Computed values

| formula | system | functional | remark | result |
|---|---|---|---|---|
| a-InGaZnO4 at a low density of 4.75 g/cm³ | 24 In atoms, quenched structure 2, no defects | r2SCAN | not checked against measurements; a learned potential made the glass | site-to-site standard deviation of the initial-state indium 1s core-level shift 0.25 eV; minimum initial-state In 1s binding energy shift relative to the mean -0.53 eV; maximum ΔEB(In 1s) (initial-state, relative to the atoms' mean) 0.41 eV |
| amorphous indium-zinc oxide (1:1 In:Zn) | Zn atom (bonded to 4 O; 3.89 Å from the defect) at interstitial H (charge -1; as a hydroxyl; nearest metals In at 2.6 Å, In at 2.7 Å, In at 2.7 Å, Zn at 2.9 Å and Zn at 3.1 Å) | HSE06 on r²SCAN geometries | such values missed their lab check; a learned potential made the glass; metals trap two of the electrons, and in HSE06 such forms are almost never as stable as charge +1; includes a lasting rearrangement of the glass | ⁶⁷Zn quadrupolar coupling constant C_Q 37.8 MHz |